First-principles data

With DD-PBE0 on HSE06 geometries, we obtain for a defect pair of H at an interstitial site and H at an interstitial site in monoclinic ZrO<sub>2</sub> (charge +1, spin 1/2, about C1 symmetry, nucleus: Zr with 7 O at 2.07 to 2.27 Å, 3.25 Å from the atom with the most spin) (remark: hardly checked against measurements for such a metal; this charge is never the stable one; the orbital term is left out, and may be large; the isotropic part lacks core polarization) a ⁹¹Zr anisotropic hyperfine coupling constant b (A∥ = a + 2b) of -5.76 MHz.
Calculations on MoO/Mo(321) with RPBE//rev-vdW-DF2 (remark: the same calculation in rev-vdW-DF2 missed its lab check) yield an E<sub>f</sub> [reference phases: Mo(s), H<sub>2</sub>O(g), H<sub>2</sub>(g)] of -1.15 eV.
With r²SCAN with a full core hole, we obtain for an O atom (neighbours In at 2.06 Å (which has 4 O), In at 2.09 Å (6 O), Ga at 2.18 Å (5 O), In at 2.22 Å (5 O)) in a-In-Ga-O (cation ratio In:Ga = 3:1) (pristine structure from quench run 2, 1 eV line broadening, absolute energy scale set by the measured peak of ZnO) (remark: such values missed their lab check; a learned potential made the glass) an onset energy of the oxygen K-edge NEXAFS spectrum at the 0.25 Mb level of 531.64 eV, a spectral centroid E<sub>c</sub> of the oxygen K-edge absorption in the range 528 to 548 eV of 538.30 eV, an energy of the 1st of 3 peaks in the oxygen K-edge X-ray absorption spectrum of 533.4 eV, an energy of the 2nd of 3 maxima in the oxygen K-edge X-ray absorption spectrum of 537.3 eV and a position of the 3rd of 3 oxygen K-edge X-ray absorption peaks of 540.3 eV.
Calculations on the gas-phase dissociative ionization e⁻ + RuF(CO)3 → RuF(CO)2⁺ + CO + 2 e⁻ with r²SCAN-D4//ωB97X-D3(BJ) (remark: not checked against measurements; a ground state's spin is unsure) yield a 0 K thermochemical threshold energy of 10.45 eV.
With transition-state theory on optB88-vdW//r²SCAN+rVV10, we obtain for the reaction Hf(OiPr)4 → C12H27HfO4* + H* (by C-H scission; Hf(OiPr)4 = tetraisopropoxohafnium) at a full inhibitor layer of (dimethylamino)trimethylsilane (bound by SiMe3(NMe2) → SiC5H14N* + ½ H2; 1.9 per nm²), less one molecule per cell, on bare Ru(0001) (1.57 nm² cell, gas at 10 Pa) (remark: not checked against measurements; assumes that the H is carried off; with estimated vibrations) a log10 of the site-normalised net rate (s⁻¹) at 150 °C, parallel reactions not considered of 3.1, a log10 of the site-normalised net rate (s⁻¹) at 250 °C, parallel reactions not considered of 4.0 and a log10 of the site-normalised net rate (s⁻¹) at 350 °C, parallel reactions not considered of 4.0.
Calculations on the reaction Mo(PhEt)2 → C16H19Mo* + H* (by C-H scission; Mo(PhEt)2 = bis(ethylbenzene)molybdenum) on clean (110) facet of W (supercell area of 1.13 nm²) with r²SCAN+rVV10 (remark: this method missed its lab check on barriers; a lower, reacted state exists; crowded by its periodic images; the adsorbed molecule has a nearly broken bond) yield an activation barrier relative to the adsorbed state of 0.81 eV.
Calculations on interstitial O in amorphous InGaZnO4 of low density (5.53 g/cm³) (at a site where it rests at charge 0 as a peroxide ion, with O bonded to Zn at 1.96 Å, In at 2.13 Å, and O bonded to In at 2.18 Å, In at 2.24 Å, In at 2.33 Å) with HSE06 (relaxed in HSE06) (remark: a learned potential made the glass; not checked against measurements, and a related check on crystals missed; one site in one model; includes a lasting rearrangement of the glass) yield a (−/0) charge transition level below the CBM of 0.17 eV, a (2−/−) charge transition level below the CBM of 1.31 eV, a (2−/0) charge transition level above the VBM of 1.91 eV, a (−/0) charge transition level above the VBM of 2.48 eV and a (2−/−) charge transition level above the VBM of 1.34 eV.
Calculations on the ligand transfer F* + Si(CH3)4 → CH3* + SiF(CH3)3, which hands CH3 to a top Mg atom (originally bonded to 5 F) on MgF<sub>2</sub>(110) slab (cell area 1.58 nm²) with rev-vdW-DF2//r²SCAN+rVV10 (remark: not checked against measurements) yield an adsorption energy of the unreacted molecule (negative = exothermic) of -0.74 eV and a reaction energy with products still adsorbed, relative to the separated reactants of 1.05 eV.
With r²SCAN+rVV10//rev-vdW-DF2, we obtain for adsorbed N(CH<sub>3</sub>)<sub>2</sub> on Si-terminated tetragonal WSi<sub>2</sub>(112) (remark: the same calculation in rev-vdW-DF2 missed its lab check) a formation energy referenced to gas-phase CH<sub>4</sub>, NH<sub>3</sub> and H<sub>2</sub> of 0.71 eV.
With DD-PBE0 on HSE06 geometries, we obtain for Ta at an interstitial site in m-HfO<sub>2</sub> (charge +2, spin 1/2, about C1 symmetry, nucleus: Ta with 7 O at 2.07 to 2.39 Å and 2 Hf at 2.54 to 2.76 Å, part of the defect and with the most spin) (remark: transition-metal guests' couplings missed their lab check; much of the isotropic part may be the PAW potential's error; the PAW potential made test molecules' isotropic parts too large; the orbital term is left out, and may be large; the isotropic part lacks core polarization) an isotropic part a<sub>iso</sub> of the ¹⁸¹Ta hyperfine tensor of 153 MHz.
With DFT-r2SCAN, we obtain for Cu substituting for Si in alpha-quartz SiO<sub>2</sub> (P3<sub>2</sub>21) (spin magnetic moments of 2 and 1 μB in charge states -1 and -2, respectively) (remark: this method missed its lab check) a (2−/−) charge transition level above the VBM of 4.05 eV and a (2−/−) charge transition level below the CBM of 2.56 eV.
Calculations on the aqueous conversion of [Fe(NH3)3(H2O)3]³⁺ (octahedral, sextet) to [Fe(NH3)3(H2O)4]³⁺ (capped octahedral, sextet) (stoichiometry completed with H₂O(l)) with ωB97M-V/SMD//B3LYP-D4 with no outer waters (remark: not checked against measurements) yield a Gibbs energy change under standard-state conditions at 25 °C of 43.7 kJ/mol.
With DFT-r2SCAN, we obtain for an oxygen divacancy in monoclinic Ga<sub>2</sub>O<sub>3</sub> (O sites: CN = 3 to Ga, d<sub>avg</sub> = 1.91 Å, and CN = 3 to Ga, d<sub>avg</sub> = 1.87 Å, M = 1 μB (q = +1), 0 μB (q = 0), metastable at q = 0) (remark: one charge is never the lowest (negative U); such energies were too low in their lab check) a vertical defect-to-conduction-band transition energy, initial charge 0 of 1.73 eV.
With DFT-r2SCAN, we obtain for the Al_Cu + B_i defect complex in Cu (Fm-3m) (4.06 Å pair in a 108-site cell, 1 host atom common to both first shells, B–Cu coordination number 6) a shortest B-Cu interatomic distance of 1.94 Å.
With r²SCAN-D4//ωB97X-D3(BJ), we obtain for the gas-phase dissociative electron attachment e⁻ + SnH3(SiH3) → SnH2(SiH3) + H⁻ (remark: not checked against measurements) a 0 K thermochemical threshold energy of 2.35 eV.
With CCSD(T)//ωB97X-D3(BJ), we obtain for the gas-phase dissociative electron attachment e⁻ + HNEt2 → CH3CH2NHCH2CH2⁻ + H (parent molecule: diethylamine) (remark: not checked against measurements) a 0 K thermochemical threshold energy of 4.01 eV.
With ωB97M(2)//PBE0-D3(BJ), we obtain for gaseous Ru(acnac)2 (acnac: 4-methylamino-3-penten-2-onato) a singlet–triplet splitting, E<sub>S</sub> − E<sub>T</sub> of 19.3 kJ/mol.
With HSE06 on r²SCAN+rVV10 geometries, we obtain for a substrate-free film with 6 layers of cations cut parallel to (100) from a theta-phase Al<sub>2</sub>O<sub>3</sub> crystal (C2/m) (indexed to lattice parameters 11.8, 2.9 and 5.6 Å, clean slab with relaxed in-plane lattice vectors, areas of the bulk-truncated slab) (remark: not checked against measurements; the k-mesh can miss a band edge) a depth of the bulk conduction band minimum below the mean vacuum level of the two faces of 1.21 eV.
Calculations on the gas-phase dissociative electron attachment e⁻ + In(iPr)2 → In(iPr) + iPr⁻ with PBE0-D3(BJ)//ωB97X-D3(BJ) (remark: not checked against measurements) yield a 0 K thermochemical threshold energy of 1.15 eV.
Calculations on Ru6 adsorbed on single-layer 1T-HfS<sub>2</sub> (lowest-energy structure found, unreacted with the surface) with rev-vdW-DF2 (remark: the same calculation in r2SCAN+rVV10 missed its lab check; a larger cell may hold a lower, longer shape; rests on an intact structure that is metastable against reacting with the surface; the flat form isn't level) yield an island binding energy per atom with respect to well-separated adatoms (> 0 if bound) of 0.21 eV, a binding energy of one atom to the rest of the adsorbed cluster, relative to an isolated adatom (positive if bound) of -0.45 eV, a ΔE per atom relative to bulk metal of 2.04 eV, an E<sub>bind</sub> per atom, free-atom reference (positive = stable) of 5.12 eV and a ΔE of fission into supported clusters of size 3 and 3 of -1.01 eV.
Calculations on the fourth transition state in the aqueous cleavage of the Ge-O bond of Ge(OH)F2-OGe(OH)3 (a cluster model of GeO2) by H2O2 (keeping its O-O bond) (3 further explicit waters, etchant at 1 mol/L, associative path; at this point: H transfer) with B3LYP-D4/C-PCM yield a Ge–O distance to the leaving group of 1.952 Å and an abs(ν<sub>imag</sub>) of 482 cm-1.
With DFT-r2SCAN, we obtain for wurtzite AlN with Zn on 6.25% of the cation sites and W on 2.08% of the cation sites (stress-free, one quasi-random Al44Zn3WN48 cell, uniform polarization reversal through the layered hexagonal structure) (remark: not checked against measurements) a switching barrier E<sub>b</sub> of 217.2 meV per formula unit, a ΔE between final and initial polarization states, E<sub>final</sub> − E<sub>initial</sub>, with dopants kept on their original sites of -5.7 meV per formula unit and a ½ΔP on switching, c-axis component of 133.0 μC/cm2.
Calculations on Sn on In's site next to interstitial O in bixbyite In2O3 (Ia-3) (charge -1, on the In site with 6 O at 2.13 to 2.23 Å, atom: O with 1 Sn at 2.06 Å, 3 In at 2.15 to 2.31 Å and 6 O at 2.49 to 2.65 Å, part of the defect) with HSE06 ΔSCF on r²SCAN geometries (remark: such values missed their lab check) yield an O 1s core-level shift (CLS) referenced to the ideal bulk crystal of -1.43 eV.
Calculations on the gas-phase dissociative ionization e⁻ + GaMe2F → GaMe2⁺ + F + 2 e⁻ with PBE0-D3(BJ)//ωB97X-D3(BJ) (remark: not checked against measurements) yield a 0 K thermochemical threshold energy of 11.57 eV.
With transition-state theory on rev-vdW-DF2//r²SCAN+rVV10, we obtain for the reaction [C4H9O3P]H* + Ru(EtCp)2 → [C4H9O3P]Ru(EtCp)* + EtCpH (Ru(EtCp)2 = bis(ethylcyclopentadienyl)ruthenium) at a full inhibitor layer of butylphosphonic acid (bound by BuPO3H2 + OH* → PC4H10O3* + H2O; 1.4 per nm²) on a-WO<sub>3</sub> with 4.1 OH/nm² (W native oxide model) (at a gas pressure of 10 Pa, in a 1.46 nm² simulation cell) (remark: not checked against measurements; its electronic state is in doubt; may be too low, as electrons probably enter the slab's coarsely sampled conduction band; one patch of a glass that a learned potential made; with estimated vibrations) a log10(k/s⁻¹) from the adsorbed state at 250 °C of -10.8.
With r²SCAN + Boltzmann transport with a constant relaxation time, we obtain for RhSe<sub>2</sub> (Pnma) (relaxed using the r2SCAN functional, b the shortest axis and a the longest) (remark: this method missed its lab check on Hall coefficients for a constant mean free path; it has a gap, or nearly one, in some functional, so may be no metal) an ordinary R<sub>H</sub> at 295 K (H ∥ a, low-field limit, negative if electron-like) of -46.2 ×10⁻¹⁰ m³/C, an ordinary R<sub>H</sub> (B ∥ b, B → 0, 295 K) of -126 ×10⁻¹⁰ m³/C, a low-field ordinary Hall coefficient R<sub>H</sub> at 295 K for B ∥ c of -73.8 ×10⁻¹⁰ m³/C and an ordinary ⟨R<sub>H</sub>⟩ (295 K, B → 0, orientation average) of -81.9 ×10⁻¹⁰ m³/C.
Calculations on MoO2Cl2 adsorbed on a full inhibitor layer of (dimethylamino)trimethylsilane (bound by SiMe3(NMe2) + H* → SiC3H9* + C2H7N; 3.9 per nm²) on amorphous Ta2O5 with 4.7 OH per nm² (1.27 nm² cell) with transition-state theory on optB88-vdW//r²SCAN+rVV10 (remark: not checked against measurements; one patch of a glass that a learned potential made; the slab has a lower form; with estimated vibrations) yield a log10 k<sub>des</sub> (k<sub>des</sub> in s⁻¹) for desorption of the intact molecule at 250 °C of 12.7.
Calculations on Mo on Nb's site in B-Nb2O5 (C2/c) with DD-RSH-CAM yield a d<sub>NN</sub>(Mo–O) at q = -2 of 1.99 Å, an off-center displacement of Mo (charge state -2) of 0.17 Å, a d<sub>NN</sub>(Mo–O) at q = -3 of 2.01 Å and an off-center displacement of Mo (charge state -3) of 0.23 Å.
Calculations on Mo2N (I41/amd) (r2SCAN structure) with DFT-PBEsol (remark: the lattice has imaginary phonons at 295 K in one or more functionals) yield an a-axis ρ₀λ figure of merit in the constant-mean-free-path approximation of 7.67 ×10⁻¹⁶ Ω m², a ρ₀λ product along c (constant mean free path approximation) of 8.72 ×10⁻¹⁶ Ω m² and a constant-mean-free-path ρλ (harmonic mean over the three principal axes) of 7.99 ×10⁻¹⁶ Ω m².
Calculations on one tungsten adatom on free-standing graphene bearing a Stone-Wales defect with r²SCAN+rVV10 (remark: not checked against measurements) yield a through-plane migration barrier across the sheet from the landing site of 3.03 eV.
With DFT-r2SCAN, we obtain for F bound to the Al vacancy in AlCo (Pm-3m) (F coordination: 4 Al + 1 Co, one Co atom shifted from Co site to Al site) (remark: run without spin, though r2SCAN would give the crystal moments) a net Bader charge of fluorine of -1.01 e and a volume of the F atom's Bader basin of 9.5 Å³.
With r²SCAN+rVV10, we obtain for polar orthorhombic (Pca21) Hf0.25Zr0.75O2 with uncompensated vacancies on 3.12% of the O sites (stress-free, one quasi-random Zr24Hf8O62 cell, uniform polarization reversal with oxygen crossing the cation planes, through Pbcm) (remark: this method missed its lab check; real films switch at far lower fields) an intrinsic coercive field for forward switching, from the steepest slope of the energy path of 13.4 MV/cm and an intrinsic switching field from the maximum slope of the energy path, backward of 13.0 MV/cm.